First-principles data

LaPdGeP (P4/nmm), Va(La)^{0} defect, supercell size: 32 atoms / BLYP / density of states within about 0.4 eV of the Fermi energy 0.519 states/eV per atom
Sc2RhGeSi (C2/m), Va(Ge)^{0} defect, supercell size: 30 atoms / vdW-DF3-opt2 / density of states within about 0.4 eV of the Fermi energy 0.671 states/eV per atom
LaCrOSe2 (C2/m) / r2SCAN meta-GGA / average volume per atom 19.2 A^3/atom
V4CrCo (P4/mmm), (110) surface plane, t_film = 6.1 Å / r2SCAN meta-GGA (remark: doubtful) / average nearest-neighbor distance ⟨dNN⟩ 2.469 Å / slab thickness between the outermost nuclei 4.333 Å / separation of the closest pair of atoms 2.330 Å
PbCd3Se3Te (Pmm2), As(Te) defect, on 1 of 4 sublattice sites / r2SCAN meta-GGA / length of lattice vector a 4.451 Å / length of lattice vector b 9.080 Å / cell parameter along the c axis 6.415 Å / mean distance between the dopant and its 4 nearest neighbours 2.581 Å / relative change in volume per atom -1.796 %
CaAuBi2 (P4/nmm) / r2SCAN meta-GGA / length of lattice vector a 4.697 Å / cell parameter along the c axis 9.746 Å / volumetric mass density 10.12 g cm⁻³ / average nearest-neighbor distance ⟨dNN⟩ 3.119 Å / separation of the closest pair of atoms 2.956 Å
GeO2 (C2/m), (001) surface plane, t_film = 15.1 Å / HSE06 hybrid DFT / ionisation energy 9.58 eV
Pt4Cu3 (I4/mmm), Ga(Pt) defect (site 1 of 2), on 1 of 20 sublattice sites / r2SCAN meta-GGA / density of states within about 0.4 eV of the Fermi energy 0.777 states/eV per atom